First-principles data

SnHfCa2N4 (P2/m), at 300 K | r2SCAN | a-axis phonon thermal conductivity κ_ph: 7.8 W m-1 K-1 | lattice thermal conductivity along the b axis: 11 W m-1 K-1 | κ_lat (c axis): 6.7 W m-1 K-1
Sr2Cu3O4Br2 (I4/mmm), at 300 K | r2SCAN | a-axis phonon thermal conductivity κ_ph: 4.7 W m-1 K-1 | lattice thermal conductivity along the b axis: 4.7 W m-1 K-1 | κ_lat (c axis): 1.4 W m-1 K-1
Ta4AlC3 (P63/mmc), at 600 K | r2SCAN (remark: metallic, and in good metals electrons carry most of the heat; by r2SCAN, their part is 15 W/(m K) at 300 K; the lattice part leaves out scattering by electrons, so may be too high) | a-axis phonon thermal conductivity κ_ph: 20 W m-1 K-1 | lattice thermal conductivity along the b axis: 20 W m-1 K-1 | κ_lat (c axis): 5.5 W m-1 K-1
Ba3SiS5 (I4/mcm), at 300 K | r2SCAN+rVV10 | lattice component of thermal conductivity (κ_l): 0.94 W m-1 K-1 | lattice thermal conductivity κ_l in the absence of isotopic disorder: 0.96 W m-1 K-1 | κ_lat (grain size 100 nm): 0.81 W m-1 K-1 | lattice thermal diffusivity α_L: 0.66 mm²/s | constant-volume volumetric heat capacity ρc_v: 1.42 MJ/(m³ K) | heat-capacity-weighted anharmonic phonon linewidth as a percentage of frequency: 3.8
Mn2VSbO6 (P21/c), at 300 K | r2SCAN+U | lattice component of thermal conductivity (κ_l): 4.9 W m-1 K-1 | lattice thermal conductivity κ_l in the absence of isotopic disorder: 4.9 W m-1 K-1 | κ_lat (grain size 100 nm): 3.5 W m-1 K-1 | lattice thermal diffusivity α_L: 1.6 mm²/s | constant-volume volumetric heat capacity ρc_v: 2.98 MJ/(m³ K) | heat-capacity-weighted anharmonic phonon linewidth as a percentage of frequency: 2.4
MgSiS3 (P21/m), at 600 K | r2SCAN+rVV10 | lattice thermal conductivity along the b axis: 5.8 W m-1 K-1
Sb2Te2S (R-3m), at 300 K | r2SCAN+rVV10 | a-axis phonon thermal conductivity κ_ph: 2.1 W m-1 K-1 | lattice thermal conductivity along the b axis: 2.1 W m-1 K-1 | κ_lat (c axis): 0.55 W m-1 K-1
CaMg3Si4O12 (C2), at 600 K | r2SCAN | a-axis phonon thermal conductivity κ_ph: 2.8 W m-1 K-1 | lattice thermal conductivity along the b axis: 2.4 W m-1 K-1 | κ_lat (c axis): 4.9 W m-1 K-1
MnY2S4 (Fd-3m), at 600 K | r2SCAN | lattice component of thermal conductivity (κ_l): 3.5 W m-1 K-1 | lattice thermal conductivity κ_l in the absence of isotopic disorder: 3.5 W m-1 K-1 | κ_lat (grain size 100 nm): 2.1 W m-1 K-1 | lattice thermal diffusivity α_L: 2.1 mm²/s | constant-volume volumetric heat capacity ρc_v: 1.67 MJ/(m³ K) | heat-capacity-weighted anharmonic phonon linewidth as a percentage of frequency: 3.3
K2MoO9P2 (C2/c), at 300 K | r2SCAN | a-axis phonon thermal conductivity κ_ph: 0.63 W m-1 K-1 | lattice thermal conductivity along the b axis: 0.59 W m-1 K-1 | κ_lat (c axis): 1.2 W m-1 K-1
TaInBa4O8 (Cmmm), at 300 K | r2SCAN | a-axis phonon thermal conductivity κ_ph: 3.6 W m-1 K-1 | lattice thermal conductivity along the b axis: 2.7 W m-1 K-1 | κ_lat (c axis): 3.4 W m-1 K-1
Ca6Bi2AsP (P21/c), at 300 K | r2SCAN+rVV10 | lattice component of thermal conductivity (κ_l): 0.90 W m-1 K-1 | lattice thermal conductivity κ_l in the absence of isotopic disorder: 0.90 W m-1 K-1 | κ_lat (grain size 100 nm): 0.76 W m-1 K-1 | lattice thermal diffusivity α_L: 0.72 mm²/s | constant-volume volumetric heat capacity ρc_v: 1.25 MJ/(m³ K) | heat-capacity-weighted anharmonic phonon linewidth as a percentage of frequency: 4.0
AlH3 (Cmcm), at 300 K | r2SCAN | a-axis phonon thermal conductivity κ_ph: 40 W m-1 K-1 | lattice thermal conductivity along the b axis: 34 W m-1 K-1 | κ_lat (c axis): 56 W m-1 K-1
RuAsTe (P2_1/c), at 300 K | r2SCAN | lattice component of thermal conductivity (κ_l): 19 W m-1 K-1 | lattice thermal conductivity κ_l in the absence of isotopic disorder: 20 W m-1 K-1 | κ_lat (grain size 100 nm): 10 W m-1 K-1 | lattice thermal diffusivity α_L: 9.6 mm²/s | constant-volume volumetric heat capacity ρc_v: 1.94 MJ/(m³ K) | heat-capacity-weighted anharmonic phonon linewidth as a percentage of frequency: 0.22
A-type Pr2O3 (P-3m1), at 600 K | r2SCAN | lattice component of thermal conductivity (κ_l): 2.5 W m-1 K-1 | lattice thermal conductivity κ_l in the absence of isotopic disorder: 2.5 W m-1 K-1 | κ_lat (grain size 100 nm): 2.2 W m-1 K-1 | lattice thermal diffusivity α_L: 1.0 mm²/s | constant-volume volumetric heat capacity ρc_v: 2.47 MJ/(m³ K) | heat-capacity-weighted anharmonic phonon linewidth as a percentage of frequency: 7.3
monoclinic Ga2S3 (Cc), at 600 K | r2SCAN | a-axis phonon thermal conductivity κ_ph: 3.6 W m-1 K-1 | lattice thermal conductivity along the b axis: 2.9 W m-1 K-1 | κ_lat (c axis): 4.8 W m-1 K-1